Simulation summary

r²SCAN+rVV10 predicts that CaCu4Al8 (space group I4/mmm, no. 139) has an elongation of the equilibrium crystal habit of 1.06, an equilibrium crystal shape (ECS) flatness of 1, an area fraction of the dominant facet family in the Wulff shape of 31 %, an average surface energy γ_avg of the Wulff particle of 1.381 J/m², a formation energy ΔE_f for a 5 nm crystallite of -0.124 eV/atom and a Wulff crystal sphericity of 0.96. r²SCAN, against HSE06's band edges gives Li at an interstitial site (Li_i) in M-fergusonite LuNbO4 a depth of the donor charge transition level from the CBM of 0.97 eV and an ionisation energy of the defect's deepest level with respect to the closer band edge of 0.97 eV. HSE06 with spin-orbit coupling where it matters, at 300 K gives Ca2GeO4 (space group Pnma, no. 62) an n-type DOS effective mass m_d* at the HSE06 level of 0.46 m_e. DFT-r2SCAN gives the (01-12) surface of Zr5In2C3 (space group R-3m) an E_surf of 1.81 J/m². the study of a defect (r²SCAN+rVV10, against HSE06's band edges) predicts that substitutional Fe on the B site (Fe_B) in h-BN has a formation energy of the defect with the Fermi level at mid-gap, under growth conditions that favour it of 4.22 eV. DFT-r2SCAN predicts that Na2ZnTe2 (space group Ibam, no. 72) has a shear modulus μ of 9 GPa and a Young's modulus of 24 GPa. DFT-r2SCAN predicts that the (201) surface plane of Y2O2(O2) (space group C2/m, no. 12) has an E_surf of 1.08 J/m². r²SCAN+rVV10 predicts that CuGePSe (space group R3m, no. 160) has a formation energy of -0.19 eV/atom.